DFT results

With PBEsol, we obtain for Al7P6Sb (R3m) a formation energy of -0.5 eV/atom.

With LDA, we obtain for RbZnSeH (R-3m) a formation energy of -0.7 eV/atom.

With r²SCAN, we obtain for TaAsS (Immm) a formation energy of -0.7 eV/atom.

With SevenNet-0 (machine-learned potential), we obtain for Ti3Pt2Ni (P21/m) a formation energy of -0.8 eV/atom.

Calculations on Ni5GaAs (P4/mmm) with LAK (remark: doubtful: it includes the strain energy of another functional's geometry) yield a formation energy of -0.2 eV/atom.

Calculations on RbCaSbBr6 (P312) with r²SCAN yield a formation energy of -1.7 eV/atom.

Calculations on Sn2Cd3STe4 (C2/m) with r²SCAN yield a formation energy of -0.4 eV/atom.

With PET-OMat-S (machine-learned potential), we obtain for Ag5PdSn2 (R3m) a formation energy of -0.1 eV/atom.

With SCAN, we obtain for Zr2Ru3PtSi2Ge (Amm2) (remark: doubtful: it includes the strain energy of another functional's geometry) a formation energy of -0.8 eV/atom.

With HSE06, we obtain for Li4Cu3 (I4/mmm) a formation energy of 0.0 eV/atom.

Calculations on Pt3Ni5 (I-4m2) with LDA (remark: doubtful: it includes the strain energy of another functional's geometry) yield a formation energy of 0.0 eV/atom.

With HSE06, we obtain for HfTa2W8 (C2/m) a formation energy of 0.0 eV/atom.

Calculations on Ga4AlBN4Sb2 (Cm) with HSE06 (remark: doubtful: it includes the strain energy of another functional's geometry) yield a formation energy of 0.0 eV/atom.

With PBEsol, we obtain for Ca2Lu3ScO8 (Cm) a formation energy of -3.4 eV/atom.

Calculations on SnW2S8 (P-3m1) with MS0 (remark: doubtful: it includes the strain energy of another functional's geometry) yield a formation energy of 0.0 eV/atom.

With PBEsol, we obtain for AlNb2Mo (Fm-3m) a formation energy of -0.1 eV/atom.

With PBEsol, we obtain for Be3Hg5S7Se (P3m1) a formation energy of -0.4 eV/atom.

Calculations on MnCo2Al5 (I4/mmm) with PET-OMat-S (machine-learned potential) yield a formation energy of -0.4 eV/atom.

With MS-PBEl, we obtain for NbTi3P2 (I4mm) a formation energy of -1.0 eV/atom.

Calculations on CdNi4Ga3 (R-3m) with PBEsol yield a formation energy of -0.3 eV/atom.

With AM05, we obtain for cadmium stannate (Cd2SnO4) (Fddd) (remark: doubtful: it includes the strain energy of another functional's geometry) a formation energy of -1.1 eV/atom.

Calculations on Sc2InGaO6 (R3) (ordered, space group R3, 33% unlike pairs) with LDA (remark: doubtful: it includes the strain energy of another functional's geometry) yield a formation energy of -2.9 eV/atom.

With rVV10, we obtain for C38H52N2S2 (P-1) (remark: doubtful: the cell isn't fully relaxed) a formation energy of -0.2 eV/atom.

Calculations on InSn2Sb3 (Cmcm) with r²SCAN yield a formation energy of 0.0 eV/atom.